Calculated properties

Q: What does PET-MAD-S 1.6 (machine-learned potential) give for the rhombohedral V4Mo (0001) surface [R-3m] (film thickness 4.3 Å)?
A: The surface energy is 3.21 J/m2.

Task: estimate the DFT (r2SCAN) result for triclinic Cu11SbAs4Se16 [P1].
Answer: electronic density of states near the Fermi level (within about 0.4 eV) 0.438 states/eV per atom

Q: What does DFT-PBEsol give for a (100) surface slab of Au3Ag8 (film thickness ~9 Å, {510}-oriented with respect to the parent cubic axes)?
A: The electronic density of states near the Fermi level (within about 0.2 eV) is 0.292 states/eV per atom.

Task: estimate the hybrid DFT (HSE06) result for rhombohedral Ag2TcI6 [R-3].
Answer: electronic density of states near the Fermi level (within about 0.2 eV) 0.797 states/eV per atom

Task: estimate the DFT-PBEsol result for an indium dopant on a tin site in a sheet of SnAt2 (1/12 substitution).
Answer: ionization potential (IP) 4.79 eV

Task: estimate the HSE03 result for Hf4ZnInC2 [P-6m2].
Answer: computed energy band gap 0.00 eV

Q: What does DFT-PBEsol give for PdNi2Ge2 [Pm]?
A: The K0 is 169 GPa.

Task: estimate the MACE-MPA-0+D3(BJ) (machine-learned potential) result for the neutral antimony vacancy (site 2 of 3) in trigonal In2PSb [P3m1] (supercell size: 36 atoms, reference: pure elements).
Answer: energy of formation 0.56 eV

Task: estimate the hybrid DFT (HSE06) result for the monoclinic Ti5MnIr6 (001) surface [P2/m] (film thickness 6.6 Å) (remark: not the ground state).
Answer: computed energy band gap 0.00 eV

Task: estimate the DFT (r2SCAN) result for the monoclinic CsRbHOCl (010) surface [Cm] (film thickness 8.6 Å).
Answer: film thickness t from the outermost nuclear positions 11.27 Å and separation of the closest pair of atoms 0.961 Å

Q: What does MACE-MPA-0 (machine-learned potential) give for rhombohedral Pd2Ni5 [R-3m]?
A: The second-order elastic constant C44 is 76.49 GPa and the Poisson's ratio (Hill) is 0.314.

Q: What does DFT (r2SCAN) give for a neutral O vacancy (next to 2 Cd, 1 Mg and 1 Zn) in Mg2CdZnO4 [Cm] (32-atom cell, from the pure elements)?
A: The energy of formation is 3.21 eV.

Task: estimate the PBEsol+D3(BJ) result for rhombohedral Ga2Al3 [R-3m].
Answer: electronic density of states near the Fermi level (within about 0.2 eV) 0.383 states/eV per atom

Q: What does hybrid DFT (HSE06) give for the (010) surface of Fe2Hf3Si4 [C2/m] (7.8 Å film)?
A: The computed energy band gap is 0.00 eV.

Task: estimate the rev-vdW-DF2 result for an iodine dopant on a tellurium site in 1T-silicon ditelluride (1/36 substitution) (remark: doubtful).
Answer: electronic density of states near the Fermi level (within about 0.4 eV) 0.403 states/eV per atom

Q: What does vdW-DF2 give for trigonal Sr2Ag6Sn [P-3m1] (remark: doubtful: it includes the strain energy of another functional's geometry)?
A: The E_form is -0.24 eV per atom.

Task: estimate the DFT (r2SCAN) result for an arsenic dopant on an oxygen site (site 6 of 8) in triclinic LaTiNO2 [P1] (12.5% As doping) (remark: doubtful: the moment doesn't fit the electron count, so bands are partly filled on this k-mesh).
Answer: total spin magnetic moment of the cell 0.879 Bohr magnetons and largest local spin magnetic moment μ_spin 0.358 Bohr magnetons

Q: What does MACE-MPA-0 (machine-learned potential) give for triclinic AgAuHgO4 [P-1]?
A: The K0 is 82 GPa.

Q: What does DFT (LDA) give for a lead dopant on an indium site in trigonal InGa5S6 [P3m1] (1/4 substitution) (remark: doubtful: it includes the strain energy of another functional's geometry)?
A: The substitution energy E_sub is 1.78 eV.

Q: What does DFT (r2SCAN) give for an arsenic dopant on an antimony site (3-fold site) in hexagonal potassium vanadium antimonide [P6/mmm] (1/15 substitution)?
A: The lattice parameter a is 5.443 Å, the unit cell dimension c is 9.175 Å, the mean distance between the dopant and its 3 nearest neighbours is 2.538 Å and the relative variation of the volume per atom is -0.949 %.

Task: estimate the hybrid DFT (HSE06) result for trigonal CsScMnBr6 [P312].
Answer: lattice parameter a 6.974 Å, unit cell dimension c 8.213 Å, density ρ 3.419 g/cm³, avg. NN distance rNN 2.775 Å and separation of the closest pair of atoms 2.659 Å

Task: estimate the DFT-PBEsol result for the monoclinic Au3CuIn (001) surface [P21/c] (film thickness 16.6 Å).
Answer: surface energy 1.08 J/m2

Q: What does DFT (r2SCAN) give for the neutral bromine vacancy in rhombohedral Rb4MnBr6 [R-3c] (44 atoms/cell)?
A: The computed largest gap near EF is 2.437 eV and the computed E_gap (HOMO-LUMO) is 0.486 eV.

Q: What does DFT-PBEsol give for rhombohedral CoPdNi3 [R3m]?
A: The electronic density of states near the Fermi level (within about 0.2 eV) is 1.318 states/eV per atom, the spin polarisation near the Fermi level is -72.32 %, the isotropic shear modulus μ (Hill approximation) is 99.92 GPa, the isotropic Young's modulus in the Voigt–Reuss–Hill (VRH) scheme is 260.8 GPa, the second-order elastic constant C11 is 390.9 GPa and the second-order elastic constant C12 is 155.4 GPa.

Q: What does hybrid DFT (HSE06) give for the (010) surface of SrMgAgAl2 [Imm2] (9.0 Å film)?
A: The computed energy band gap is 0.00 eV.

Q: What does optB88-vdW give for a neutral N interstitial in TaW2 [I4/mmm] (27-atom cell, W-rich) (remark: doubtful: it includes the strain energy of another functional's geometry)?
A: The energy of formation is -0.87 eV.

Task: estimate the mBEEF result for a neutral Cl vacancy in Y3O4Cl [Cmcm] (32-atom cell).
Answer: total spin magnetic moment of the cell 1.002 Bohr magnetons and largest local spin magnetic moment μ_spin 0.043 Bohr magnetons

Q: What does DFT (r2SCAN) give for TiTaNbRu3 [P4mm]?
A: The electronic density of states near the Fermi level (within about 0.4 eV) is 0.684 states/eV per atom.

Task: estimate the DFT-PBEsol result for rhombohedral YNi2In [R-3m].
Answer: electronic density of states near the Fermi level (within about 0.2 eV) 0.640 states/eV per atom and Fermi-surface average of vF 4.584 10⁵ m/s

Q: What does DFT (LDA) give for a sheet of HfTiS2Se2 [Pm] (1 layer)?
A: The EA is 5.69 eV.

Task: estimate the DFT-PBEsol result for the hexagonal ZrIrAs (10-10) surface [P-62m] (film thickness 22.7 Å).
Answer: work function 3.73 eV

Q: What does AM05 give for hexagonal ZrTiGe [P-62m] (remark: doubtful: it includes the strain energy of another functional's geometry)?
A: The mixing energy relative to Zr2Ge and Ti2Ge in the P-62m structure is 154.7 meV per atom.